Simulation summary

The recoil ejection of HfCl from the surface of amorphous HfO2 with 6.7 OH per nm², then modified (added HCl: 0.8 per nm²) (COM kick to HfCl along the outward normal, 6 Hf-O bonds to slab, group's Hf at depth 3.26 Å from topmost atom, A_cell = 1.19 nm², T = 0 K) was studied in PBEsol on r2SCAN geometries (remark: not checked against measurements; a learned potential made the glass), where its energy to remove a neutral HfCl fragment to infinity without any relaxation equals 20.88 eV.